aqueous H3O⁺-assisted acid hydrolysis of the Si-H bond in the Si model cluster Si(SiH3)2F-H, 3 additional explicit water molecules, 1 M etchant, associative mechanism by LC-ωPBE-D3(BJ)/SMD//B3LYP-D4 (remark: this method missed its lab check; the change with temperature is unreliable; probably too high, as the hydronium must stay beside the bond) -> per-bond log10 TST rate (rate in s⁻¹) for 1 M etchant at T = 80 °C -4.9, per-bond log10 TST rate (rate in s⁻¹) for 1 M etchant at T = 160 °C -3.3
Hf–O bond-breaking reaction of Hf(OH)3-OHf(OH)3 (HfO2 cluster model) in water with NH2OH as the O-nucleophile, 3 extra explicit H2O, [etchant] = 1 M, incoming ligand coordinates to the metal first by LC-ωPBE-D3(BJ)/SMD//B3LYP-D4 (remark: this method missed its lab check; the change with temperature is unreliable; the metal has fewer neighbors than in many solids, so may react far more easily than its film; the metal may hold too few waters; ωB97M-V's barriers on metals are below measured ones; forms with a further bridge, which can be much lower, were left out) -> per-bond log10 TST rate (rate in s⁻¹) for 1 M etchant at T = 80 °C 5.0
the aqueous cleavage of the Sn-N bond of Sn(OH)3-NHSn(OH)3 (a cluster model of the oxidised surface of a nitride of Sn) by F⁻, 3 further explicit waters, etchant at 1 mol/L, a path on which the metal first binds the new group by PBE0-D3(BJ)/SMD//B3LYP-D4 (remark: this method missed its lab check; the metal has fewer neighbors than in many solids, so may react far more easily than its film; the metal may hold too few waters; ωB97M-V's barriers on metals are below measured ones; forms with a further bridge, which can be much lower, were left out) -> per-bond log10 TST rate (rate in s⁻¹) for 1 M etchant at T = 25 °C 1.5
Ge–O bond cleavage in Ge(OH)3-OSiH3, a cluster model of oxidized SiGe, via acidic hydrolysis with H3O⁺ in aqueous solution, 4 additional explicit water molecules, 1 M etchant, associative mechanism by PBE0-D3(BJ)/SMD//B3LYP-D4 (remark: this method missed its lab check; the change with temperature is unreliable; probably too high, as the hydronium must stay beside the bond) -> per-bond log10 TST rate (rate in s⁻¹) for 1 M etchant at T = 80 °C 3.3, per-bond log10 TST rate (rate in s⁻¹) for 1 M etchant at T = 160 °C 3.0
HF2⁻-mediated aqueous cleavage, with NH4⁺, of the Si-Si bond of Si(OH)2-Si on a cage edge, in a ten-atom silicon cluster model capped with H mimicking a (100) face, 3 extra explicit H2O, [preassociated etchant] = 1 M, associative mechanism by r²SCAN-D4/SMD//B3LYP-D4 (remark: this method missed its lab check; the change with temperature is unreliable) -> decadic logarithm of the Eyring–Polanyi rate per bond in s⁻¹ at 80 °C with the pre-formed etchant complex at 1 mol dm⁻³ 4.0
the aqueous cleavage of the Si-O bond of SiF3-OGa(OH)2(H2O) (a cluster model of a silicate of Ga) by F⁻, 3 further explicit waters, etchant at 1 mol/L, associative path by PBE0-D3(BJ)/SMD//B3LYP-D4 (remark: this method missed its lab check; the change with temperature is unreliable; the metal has fewer neighbors than in many solids, so may react far more easily than its film; the metal may hold too few waters; forms with a further bridge, which can be much lower, were left out) -> per-bond log10 TST rate (rate in s⁻¹) for 1 M etchant at T = 80 °C 8.5
OH⁻-induced Ge-H bond rupture in the GeH2(GeH3)-H germanium cluster, with N(CH3)4⁺, in water, extra explicit H2O: 3, etchant: 1 mol/L, preassociated, pathway: direct, no adduct by ωB97M-V/C-PCM//B3LYP-D4 (remark: this method missed its lab check; the change with temperature is unreliable; rough, as its top isn't a saddle; ωB97M-V's barriers for Ge and SiGe are far above those from measured etch rates) -> decadic logarithm of the Eyring–Polanyi rate per bond in s⁻¹ at 80 °C with the pre-formed etchant complex at 1 mol dm⁻³ -5.8
the aqueous cleavage of the Si-P bond of SiH2(OH)-PH2 (a cluster model of phosphorus-doped silicon) by acid hydrolysis with H3O⁺, 3 further explicit waters, etchant at 1 mol/L, direct path with no adduct by DLPNO-CCSD(T)/CBS//B3LYP-D4 plus ωB97M-V/SMD solvation (remark: this method missed its lab check; the change with temperature is unreliable; probably too high, as the hydronium must stay beside the bond) -> per-bond log10 TST rate (rate in s⁻¹) for 1 M etchant at T = 80 °C -0.4, per-bond log10 TST rate (rate in s⁻¹) for 1 M etchant at T = 160 °C 0.4
the aqueous cleavage of the Si-O bond of Si-OH at a corner of the cage Si4O6, whose other corners bear H (a cluster model of SiO2) by OH⁻, 3 further explicit waters, etchant at 1 mol/L, associative path by PBE0-D3(BJ)/SMD//B3LYP-D4 (remark: this method missed its lab check; the change with temperature is unreliable) -> per-bond log10 TST rate (rate in s⁻¹) for 1 M etchant at T = 80 °C 3.3
splitting of the SiF-Si bond by NH2O⁻ at a (111)-type corner atom of a water-solvated ten-atom silicon cage with dangling bonds saturated by hydrogen, 3 additional explicit water molecules, 1 M etchant, associative mechanism by ωB97M-V/C-PCM//B3LYP-D4 (remark: this method missed its lab check; the change with temperature is unreliable) -> per-bond log10 TST rate (rate in s⁻¹) for 1 M etchant at T = 80 °C 5.7
aqueous oxidation of the Si-H bond of Si(CH3)3-H (a cluster model of hydrogen-rich SiC or SiCO) by H2O2, single-step oxidation in 1 M etchant, 3 extra water molecules treated explicitly by PBE0-D3(BJ)/SMD//B3LYP-D4 (remark: this method missed its lab check; the change with temperature is unreliable; B3LYP-D4 and ωB97M-V disagree, so the saddle may be misplaced) -> per-bond log10 TST rate (rate in s⁻¹) for 1 M etchant at T = 80 °C -7.7
the aqueous cleavage of the Ge-O bond of Ge(OH)3-OGe(OH)3 (a cluster model of GeO2) by OH⁻, 6 further explicit waters, etchant at 1 mol/L, associative path by LC-ωPBE-D3(BJ)/SMD//B3LYP-D4 (remark: this method missed its lab check; the change with temperature is unreliable) -> per-bond log10 TST rate (rate in s⁻¹) for 1 M etchant at T = 80 °C 10.1